{"compound": "Si vacancy close to the interface between pseudomorphic Si and the underlying Si₀.₇₅Ge₀.₂₅(001)", "system": "7.4 Å into the Si from interface 1, at a site bonded to 4 Si", "method": "HISS", "remark": "one site in one model; the same calculation in HSE06 missed its lab check", "effective correlation energy U for defect charge q = +1 [eV]": 0.36, "effective correlation energy U for defect charge q = 0 [eV]": 0.40, "effective correlation energy U for defect charge q = -1 [eV]": 0.43}
{"compound": "ZnTe", "system": "C-on-Zn substitution (C_Zn), neutral", "method": "PBEsol", "remark": "from a small supercell, whose images affect the defect strongly", "onsite force constant Φ_ii of the carbon atom along any direction [eV/Å²]": 6.4}
{"compound": "alpha-Al2O3", "space_group": "R-3c", "system": "Ge on Al's site next to interstitial O, charge 0, spin 1/2, about C1 symmetry", "method": "DD-PBE0 on HSE06 geometries", "remark": "this charge is never the stable one", "net unpaired spin on all aluminum atoms combined [electrons]": -0.02, "net unpaired spin on all germanium atoms combined [electrons]": -0.01, "net unpaired spin on all oxygen atoms combined [electrons]": 1.02}
{"compound": "In_W in a-WSi₂", "system": "mean over sites", "method": "r2SCAN", "remark": "a learned potential made the glass", "Bader effective charge of In, positive for electron loss [e]": 0.42, "In Bader volume [Å³]": 16.6, "In magmom [Bohr magnetons]": 0, "distance from In to its nearest neighbor [angstrom]": 2.64}
{"compound": "orthorhombic HfSi₂", "space_group": "Cmcm, no. 63", "system": "C49 structure, axes c < a < b, in tension along [001], other stresses relaxed", "method": "RPBE", "remark": "the same calculation in r2SCAN missed its lab check; in r2SCAN an instability sets in before the peak", "ideal tensile strength (first maximum of the true stress) [GPa]": 23.4}
{"compound": "β-Si₃N₄(0001) with 6.0 F and 6.0 NH per nm²", "system": "Hf atom (in C11H13Hf; bonded to 11 C, and to F of the surface) of reacted HfCp2Me2 (split into C11H13FHf (with F from the slab, with no bond to the surface) and CH3 (on Si)), coverage 0.67 per nm²", "method": "r²SCAN+rVV10", "remark": "other products may be lower", "min. Hf-C bond distance [angstrom]": 2.24, "d_max(Hf–C) [angstrom]": 2.53, "d(Hf–F_surf) [angstrom]": 1.96, "height z (z = 0 at the top heavy atom of the adsorbate-free surface) [angstrom]": 2.7}
{"compound": "SiO₂(101) (α-cristobalite, 4.9 single silanols/nm²)", "system": "band of the O-H stretch of OH bonded to Si (one mode per cell) at the reacting site after the step O-HfBr3* + NH3 → O-HfBr2(NH2)* + HBr (earlier: HfBr4 binds at O-H and loses Br as HBr), 1.6 nm² cell", "method": "PBEsol", "remark": "not checked against measurements; another conformer than in r2SCAN+rVV10; the product may have lower forms", "integrated IR absorption intensity per cell, polarised along the surface normal [km/mol]": 1.4}
{"compound": "the gas-phase protolysis SiI(OCH3)3 + HI → SiI2(OCH3)2 + CH3OH", "method": "transition-state theory with Eckart tunneling on ωB97M-V//ωB97X-D3(BJ)", "remark": "this method missed its lab check on rates", "log10 of the per-collision reaction probability at 100 °C in the high-pressure limit": -16.6, "log10 of the per-collision reaction probability at 200 °C in the high-pressure limit": -14.1, "log10 of the per-collision reaction probability at 300 °C in the high-pressure limit": -12.4, "log10 of the per-collision reaction probability at 400 °C in the high-pressure limit": -11.2}
{"compound": "heavily C-doped AlN (P6₃mc) at a doping level of 6.7×10²⁰ cm⁻³ (1.39% of Al replaced)", "system": "periodic array of neutral dopants, at the undoped r2SCAN lattice, site symmetry m, no spin-orbit coupling", "method": "r2SCAN", "remark": "not checked against measurements; another form is close in energy, and other methods may prefer it", "mag. moment/dopant [Bohr magnetons]": 1, "magnetisation projected onto the C atom [Bohr magnetons]": 0.46, "magnetic moment μ_NN on the neighbors of C [Bohr magnetons]": 0.01}
{"compound": "HCl* → Cl* + H* on Si-terminated NiSi₂(111) with 15.6 Ni/nm² precoverage", "system": "1.15 nm² cell", "method": "harmonic transition-state theory on optB88-vdW//rev-vdW-DF2", "remark": "the same calculation in rev-vdW-DF2 missed its lab check on clean surfaces' barriers", "log10 of the rate constant of the forward reaction in s⁻¹ at 200 °C": 12.0, "log10 of the rate constant of the forward reaction in s⁻¹ at 300 °C": 12.0, "log10 of the rate constant of the forward reaction in s⁻¹ at 400 °C": 12.0, "common logarithm of the rate constant of the back reaction in s⁻¹ per site, at 300 °C and unit coverages": 8.6, "log₁₀ of the surface reaction probability per collision from the gas phase at 300 °C": 0.0}
{"compound": "interstitially incorporated H close to where an amorphous HfO₂ film meets a single layer of WSe₂", "system": "0.3 Å into the monolayer WSe2 from interface 1, bonded to 1 O at charge +1, bonded to 1 Hf at charge -1", "method": "TASK", "remark": "one site in one model; shallow levels aren't counted", "stable net charge for a Fermi energy anywhere between the band edges of the WSe₂ monolayer [e]": 1}
{"compound": "gaseous BCl2(acac)", "system": "name: (acetylacetonato)dichloroborane", "method": "binary-encounter-Bethe (BEB) theory on Hartree-Fock orbitals with an ωB97M-V threshold", "remark": "this method missed its lab check", "maximum total electron-impact ionization cross section [Å²]": 20.7}
{"compound": "GaMe3 adsorbed on bare Ni(100)", "system": "coverage 1.04 per nm², intact", "method": "r²SCAN+rVV10", "remark": "this method missed its lab check; at best metastable, as a reacted form is lower in r2SCAN+rVV10", "binding energy to the surface (negative if bound) [eV]": -1.74}
{"compound": "N_O near the a-Al₂O₃/a-InGaZn₄O₇ interface", "system": "0.3 Å into the amorphous Al2O3 from interface 1, at a site bonded to 1 Al + 1 Ga + 2 Zn", "method": "HSE06", "remark": "one site in one model; includes a wider rearrangement of the stack; not converged with the cell's size; this method missed its lab check", "effective correlation energy U for defect charge q = +3 [eV]": -0.86, "effective correlation energy U for defect charge q = +2 [eV]": 0.58, "effective correlation energy U for defect charge q = +1 [eV]": 0.03, "effective correlation energy U for defect charge q = 0 [eV]": -0.05}
{"compound": "gas-phase reaction In(iPr-amd)3 + H2O → In(OH)(iPr-amd)2 + HiPr-amd", "system": "iPr-amd: N,N'-diisopropylacetamidinato", "method": "transition-state theory on r²SCAN-D4//PBE0-D3(BJ)", "remark": "not checked against measurements; the saddle lies below the separated products; the barrier from the reactants' complex may be much higher", "log10 of the pseudo-first-order rate constant in s⁻¹ at 100 Pa of co-reactant and 200 °C": 2.0, "log10 of the pseudo-first-order rate constant in s⁻¹ at 100 Pa of co-reactant and 300 °C": 2.0, "log10 of the pseudo-first-order rate constant in s⁻¹ at 100 Pa of co-reactant and 400 °C": 2.0}
{"compound": "HfF4(100)", "system": "ligand transfer F* + HBr → Br* + HF, which hands Br to a top Hf atom (originally bonded to 6 F), 1.52 nm² cell", "method": "rev-vdW-DF2//r²SCAN+rVV10", "remark": "not checked against measurements", "E_ads of the reactant prior to reaction (more negative = stronger binding) [eV]": -0.50, "E_rxn, isolated reactants to isolated products [eV]": 0.27, "energy of reaction from the isolated reactants to the adsorbed products, without desorption [eV]": -0.10, "energy change on desorption of the gaseous product [eV]": 0.37}